{"compound": "monoclinic HfO2, space group P21/c, doped with magnesium (3.12% of cation sites) and containing 1.56% compensating oxygen vacancies", "system": "epitaxial constraint: polar phase (111), biaxial strain +1%, orientation of lowest energy for this phase, 1 SQS, Hf31MgO63", "method": "r²SCAN", "remark": "not checked against measurements", "energy referenced to the polar Pca21 film [meV per formula unit]": 22.2}